Simulation summary

formula	symmetry	system	theory	remark	result
surface-bound CH3 on the (111) facet of copper	-	supercell area of 0.9 nm²	r2SCAN+rVV10//rev-vdW-DF2	-	mean adsorption energy per adsorbate (negative if bound) (1.1 per nm²) -1.69 eV; mean adsorption energy per adsorbate (negative if bound) (3.3 per nm²) -1.69 eV; mean adsorption energy per adsorbate (negative if bound) (4.4 per nm²) -1.69 eV; mean adsorption energy per adsorbate (negative if bound) (5.5 per nm²) -1.65 eV; mean adsorption energy per adsorbate (negative if bound) (6.7 per nm²) -1.63 eV; mean adsorption energy per adsorbate (negative if bound) (7.8 per nm²) -1.60 eV
amorphous In-Ga-Zn oxide (In:Ga:Zn = 2:1:1)	-	In atom (bonded to 4 O at 1.99 to 2.17 Å), defect-free, quenched sample 5	r2SCAN with semicore states	such values missed their lab check, which had only other elements; a learned potential made the glass	quadrupole coupling C_Q of ¹¹⁵In -306 MHz
antipolar orthorhombic (Pbca) ZrO2 with Sc on 6.25% of the cation sites and compensating vacancies on 1.56% of the O sites	-	clamped to the polar phase's (111) plane at -2% biaxial strain, in its own lowest orientation, one quasi-random Zr30Sc2O63 cell	r2SCAN+rVV10	not checked against measurements	shortest edge of the pseudocubic cell 5.008 Å; middle edge of the pseudocubic cell 5.057 Å; longest edge of the pseudocubic cell 5.212 Å
bare Ge(100), with buckled dimers (p(2×2))	-	O atom (bonded to 2 Ge of the surface) of reacted N2O (split into N2 (with no bond to the surface) and O (on Ge)), coverage 0.78 per nm²	PBEsol ΔSCF on r2SCAN+rVV10 geometries	other products may be lower	core-level O 1s binding energy (from the vacuum level of the adsorbate-free surface, calibrated to one measured line) 534.87 eV
slab model of the orthorhombic Pca21 HfO2 (011) surface (free-standing, 6 cation layers)	-	P ∥ c, 3 H2O(ads) per face and 1 H⁺ transferred (+ face → − face) per 37 Å² cell	r2SCAN+rVV10	not checked against measurements	mean Bader charge of H2O bound to no cations (at the polarization's negative face) 0.00 e; mean bond length of H2O bound to 1 cation (at the polarization's negative face) 2.24 Å; mean Bader charge of H2O bound to 1 cation (at the polarization's negative face) 0.02 e
Sn at the coincidence interface of Cu(111) with Ru(0001)	-	one solute atom per 0.72 nm², matched at 13:12 surface cells, rotated by 16.1°, Ru strained by -2.7% and -2.7%	RPBE	the same calculation in r2SCAN missed its lab check; an idealized interface, with no sites tried inside the Ru; the conductor would break within itself first	Rice-Wang change in the work of separation per solute atom (negative if embrittling) (solute on the Ru fracture surface) -0.94 eV
Ge migration in bulk fcc Au	-	-	r2SCAN	this method missed its lab check	energy of the substitutional Ge above the most stable state of Ge there 0.00 eV; energy of the pair of substitutional Ge and a vacancy on Au sites above the most stable state of Ge there 0.31 eV
AlN	P63mc	slip by 1/3[2-1-10] on (0001), in the shuffle set	HSE06 on r2SCAN geometries	not checked against measurements	unstable stacking fault energy (relaxed only along the normal) 2867 mJ/m²
Al(NMe2)3 adsorbed on bare α-Al2O3(0001)	-	molecular adsorbate, areal density 0.73 nm⁻²	r2SCAN+rVV10	partly dissociated, with a bond stretched by over 18%	deformation energy of the surface 2.17 eV; deformation energy of the adsorbate 4.80 eV; interaction energy of the deformed adsorbate and surface -13.52 eV; nonlocal dispersion term of the adsorption energy -0.84 eV
cleavage of the AsH–vinyl bond upon electron attachment to the isolated molecule to give the AsH⁻ anion and C2H3	-	-	ωB97M-V//ωB97X-D3(BJ)	not checked against measurements	thermochemical threshold energy at 0 K 1.97 eV
gaseous Mo(NH2)	-	name: amidomolybdenum	PBE0-D3(BJ)//ωB97X-D3(BJ)	not checked against measurements; a structure keeps a stray imaginary mode	vertical ionization energy 6.83 eV; adiabatic ionization energy 6.77 eV; vertical electron affinity 0.35 eV; adiabatic electron affinity 0.40 eV
zinc-blende Si0.5Ge0.5	F-43m, No. 216	Rh incorporated on the Si sublattice (RhSi), chemically ordered alloy, most stable configuration at every charge state	DD-r2SCAN	not checked against measurements	isotropic principal value of the elastic dipole (positive if it expands the crystal) (charge +1, Fermi level at the valence band top) -0.5 eV
hydrogen-terminated Si(111) surface with one H atom bonded to each topmost Si	-	reaction Si-H* + InMe3 → Si-InMe2* + CH4 (ligand exchange on a hydrogen-ended surface), cell area 1.15 nm²	r2SCAN+rVV10	-	H-C distance at the transition state (a bond that the reaction forms) 1.64 Å; In-Si distance at the transition state (a bond that the reaction forms) 3.03 Å; Si-H distance at the transition state (a bond that the reaction breaks) 1.83 Å; In-C distance at the transition state (a bond that the reaction breaks) 2.38 Å; lower bound on the transition state's imaginary frequency 1147 cm-1
gas-phase dissociative ionization e⁻ + SiCl3(OSiMe3) → SiCl3 + OSiMe3⁺ (rearranged) + 2 e⁻	-	-	r2SCAN-D4//ωB97X-D3(BJ)	not checked against measurements	thermochemical threshold energy at 0 K 11.68 eV
2D GeS (monolayer, SnS prototype)	-	at +4% biaxial strain, in a form with the polar displacement turned along the zigzag axis, on the polar form's lattice	r2SCAN+rVV10	not checked against measurements	energy relative to the polar form 949.49 meV per 4-atom cell
A15 Mo3Ge	-	-	r2SCAN+SOC	not checked against measurements	squared Drude plasma energy 32.8 eV²
isolated neutral Sr–Ir diatomic system	-	lowest-energy electronic solution found, vs. two non-interacting atoms	scalar-relativistic r2SCAN	not checked against measurements	interaction energy (0.8 Å apart) 622.1 eV; interaction energy (0.9 Å apart) 376.8 eV; interaction energy (1 Å apart) 229.8 eV
wurtzite GaN	P63mc, No. 186	B–Ga complex (B_Ga–Ga_i), charge +1, atom: Ga with 1 B at 1.93 Å and 3 N at 1.93 Å, 1.9 Å from the defect	HSE06 ΔSCF on r2SCAN geometries	such values missed their lab check, which had only other elements	core-level Ga 2p binding-energy shift (relative to the perfect crystal) 0.39 eV
gaseous bis(1-dimethylamino-2-methyl-2-propoxo)nickel (Ni(dmamp)2)	-	C atom (bonded to 3 H and C; one of 4 alike), gas phase, single molecule	HSE06 ΔSCF on r2SCAN+rVV10 geometries	its lab check passed, but lacked some of these elements	core-level C 1s binding energy (from the vacuum level, calibrated to one measured line) 289.75 eV; core-level C 1s binding-energy shift (relative to C bonded to 4 H in gaseous CH4) -1.09 eV
4H-SiC	P63mc	interstitial Si, 4H polytype, charge +3, spin 1/2, about C3v symmetry, nucleus: Si with 4 C at 1.83 to 2.06 Å and 1 Si at 2.36 Å, 2.36 Å from the atom with the most spin, mean of 3 alike	HSE06	this charge is never the stable one	net spin on the atom (in its Voronoi cell) 0.038 electrons; net s spin on the atom (in its PAW sphere) 0.005 electrons; net p spin on the atom (in its PAW sphere) -0.003 electrons; net d spin on the atom (in its PAW sphere) 0.017 electrons
cubic RhAl	Pm-3m, No. 221	freestanding (110) thin film (t = 0.63 nm), slab of 3 atomic layers, ordered H adlayer (8 atoms/nm²) on the top surface	PBEsol on rescaled r2SCAN geometries	this method missed its lab check on elements' work functions	work function (mean of the top and bottom faces) 4.91 eV
the gas-phase ion-pair formation e⁻ + InMe(OMe) → InMe⁺ + OCH3⁻ + e⁻	-	-	PBE0-D3(BJ)//ωB97X-D3(BJ)	not checked against measurements	thermochemical threshold energy at 0 K 7.68 eV
cubic Mo	Im-3m, No. 229	freestanding [111]-oriented nanowire, 0.47 nm in diameter,, 3 atoms/cell	r2SCAN	the relaxation wasn't fully converged; magnetic here, unlike the bulk, perhaps spuriously	mean change in bond length on relaxing from the ideal cut -7.2 %; largest distance between nuclei across the wire 2.2 Å
electron-induced dipolar dissociation of gaseous SBr2 into Br⁻ and SBr⁺	-	-	r2SCAN-D4//ωB97X-D3(BJ)	not checked against measurements	thermochemical threshold energy at 0 K 8.00 eV